We ran r²SCAN on r²SCAN+rVV10 geometries on a surface Hf atom (bonded to 6 O, and to O of the adsorbate; 1.8 Å below the adsorbate-free surface's top heavy atom) beside intact adsorbed tBuOH on hydroxylated monoclinic HfO2(-111), with 2.3 terminal OH and 2.3 bridging OH per nm² (coverage 0.76 per nm²) and found that its ground-state q_Bader(Hf) is 2.68 e and its Bader charge on Hf in the core-hole state, including the charge of the hole is 2.81 e.

We ran DFT (r2SCAN) on the P_Si-Y_Hf associate in zircon-type hafnium orthosilicate (charge state 0) and found that its Hf Bader charge (one atom, 4.5 Å from the defect center) is 2.73 e and its mean QTAIM charge q(O) of 2 atoms 4.5 Å from the centre of the defect is -1.48 e.

We ran r²SCAN+rVV10 on single Hf atom on freestanding monolayer 1H-MoS₂ with a top-and-bottom S pair both substituted by O (adatom at its binding site) (remark: the atom pulls one of the sheet's from its place) and found that its net atomic charge of Hf from Bader analysis is 1.78 e, its Hirshfeld-partitioned spin magnetization on Hf is 0.00 Bohr magnetons, its net magnetic moment (spin) is 0.0 Bohr magnetons, its shortest hafnium–oxygen distance is 1.80 Å, its shortest hafnium–sulfur distance is 2.61 Å and its shortest hafnium–molybdenum distance is 2.76 Å.

When a single interstitial Hf atom in a-InGaZnO₄ (charge state +4, averaged over cells) is calculated with DFT (r2SCAN) (remark: a learned potential made the glass), the Hf Bader charge, initial configuration of migration is 2.73 e, the net spin moment at the initial site of the migration path is 0.0 Bohr magnetons, the Hf nearest-neighbor distance before migration is 2.01 Å and the E_strain of the glass (initial state of migration) is 7.22 eV.

When a Hf atom (bonded to 4 F, and to 2 N of the surface) of intact adsorbed HfF4 on amorphous Si₂N₂O (NH₂: 1.7 nm⁻², OH: 3.4 nm⁻², NH: 3.4 nm⁻²) (adsorbed at an areal density of 0.85/nm²) is calculated with r²SCAN on r²SCAN+rVV10 geometries (remark: one small patch, and a learned potential made the glass; the surface is metastable, as it has a lower form), the ground-state q_Bader(Hf) is 2.72 e, the Bader charge on Hf in the core-hole state, including the charge of the hole is 2.95 e and the screening electrons gained by the adsorbate with the core hole (Bader count, which overstates charge transfer) is 0.24.

We ran DFT (r2SCAN) on cleavage through a sheet of Hf on Ti sites in the (100) plane of TiN [Fm-3m] (2.79 Hf per nm² or 1 per 4 primitive cells of the plane, neutral cell, cut between atomic planes 2.12 Å apart, with Ti and N outermost on both sides, with Hf in the crystal before cleaving) and found that its q_Bader(Hf) is 2.12 e, its closest Hf-N contact is 2.152 Å and its sheet-normal dilatation is 0.10 Å.

We ran r²SCAN on r²SCAN+rVV10 geometries on a Hf atom (in C9H24HfN3; bonded to 3 N, and to 2 Cl and O of the surface) of the adsorbed product of the step O-H* + Hf(NEtMe)4 → O-Hf(NEtMe)3* + HNEtMe on chlorinated α-Al₂O₃(0001) surface with 5.1 nm⁻² terminal Cl and 5.1 nm⁻² bridging OH (adsorbed at an areal density of 0.73/nm²) (remark: the product may have lower forms) and found that its ground-state q_Bader(Hf) is 2.41 e, its Bader charge on Hf in the core-hole state, including the charge of the hole is 2.38 e and its screening electrons gained by the adsorbate with the core hole (Bader count, which overstates charge transfer) is 0.44.

We ran DFT (r2SCAN) on the Hf_Y-V_Y associate in cubic yttrium(III) oxide (charge -2, on the Y site with 6 O at 2.28 Å and the Y site with 6 O at 2.25 to 2.33 Å, atom: Hf with 6 O at 1.99 to 2.26 Å, part of the defect) and found that its Hf Bader charge q (ground state) is 2.58 e.

When the C_O-Y_Hf associate in HZO (HfZrO₄) [No. 7] (polar orthorhombic phase, Hf and Zr in alternate (001) planes, charge -1, on the O site with 2 Hf at 2.12 to 2.24 Å and 2 Zr at 2.15 to 2.26 Å, atom: Hf with 6 O at 2.04 to 2.22 Å and 1 C at 2.12 Å, 2.1 Å from the defect) is calculated with DFT (r2SCAN), the Hf Bader charge q (ground state) is 2.50 e and the Hf Bader charge variation ΔQ with respect to the perfect lattice is -0.16 e.

We ran DFT (r2SCAN) on a single interstitial Hf atom in a-TaC (geometry-optimized from the largest cavities, site average) (remark: a learned potential made the glass) and found that its Bader charge of Hf at rest is 1.69 e, its Bader volume of Hf at rest is 12.7 Å³, its m_Hf at the local minimum is 0 Bohr magnetons and its minimum interatomic distance to Hf at its resting site is 2.18 Å.

We ran DFT (r2SCAN) on a single interstitial Hf atom in a-Si₃N₄ (charge state 0, averaged over cells) (remark: a learned potential made the glass; the guest binds to a flaw of the glass in some cells) and found that its Hf Bader charge, initial configuration of migration is 2.30 e, its net spin moment at the initial site of the migration path is 0.0 Bohr magnetons, its Hf nearest-neighbor distance before migration is 2.03 Å and its E_strain of the glass (initial state of migration) is 9.36 eV.

When a Hf atom (bonded to 6 O at 2.03 to 2.29 Å and 1 Al at 3.33 Å; 4.0 Å from the defect's centre; 2.8 Å into the amorphous HfO2 from the electrode's outer plane) at C on O's site (0.4 Å outside the electrode's outer plane) in a stack of Ti₃AlC(001)/a-HfO₂/Ti₃AlC(001) stack is calculated with DFT (r2SCAN) (remark: one small model of the interface; includes a wider rearrangement of the stack; atoms move off their sites; the stack's own moments are left out), the q_Bader(Hf) in the ground state is 2.49 e and the number of screening electrons drawn onto the core-hole atom in states within roughly 1 eV of the Fermi energy is 0.56.

We ran DFT (r2SCAN) on a Hf atom (bonded to 6 O at 2.05 to 2.40 Å and 1 N at 2.09 Å; 2.1 Å from the defect's centre; 2.8 Å into the orthorhombic Hf0.5Zr0.5O2 from the electrode's outer plane that the polarization points towards) at an O vacancy (1.5 Å outside the electrode's outer plane that the polarization points towards) in a stack of orthorhombic Hf0.5Zr0.5O2 between TiN(111) electrodes with 5.6 more O per nm² (remark: one small model of the interface; the oxide has a head-to-head domain wall; includes a wider rearrangement of the stack; atoms move off their sites) and found that its q_Bader(Hf) in the ground state is 2.59 e and its number of screening electrons drawn onto the core-hole atom in states within roughly 1 eV of the Fermi energy is 0.55.

We ran DFT (r2SCAN) on an extra Hf atom in amorphous Ni55W45 (relaxed from the largest voids, mean over sites) (remark: a learned potential made the glass) and found that its Bader charge of Hf at rest is 1.50 e, its Bader volume of Hf at rest is 12.5 Å³, its m_Hf at the local minimum is 0 Bohr magnetons and its minimum interatomic distance to Hf at its resting site is 2.48 Å.

When a Hf atom (in C12H27HfO3; bonded to 3 O, and to 2 O of the surface) of reacted Hf(OtBu)4 (split into C12H27HfO3 (on O) and C4H9O (on Mo)) on Mo(110)-(2×1)-O (θ = 1/2, 3-fold hollow sites) (adsorbed at an areal density of 0.55/nm²) is calculated with r²SCAN on r²SCAN+rVV10 geometries (remark: other products may be lower), the ground-state q_Bader(Hf) is 2.55 e, the Bader charge on Hf in the core-hole state, including the charge of the hole is 2.59 e and the screening electrons gained by the adsorbate with the core hole (Bader count, which overstates charge transfer) is 0.62.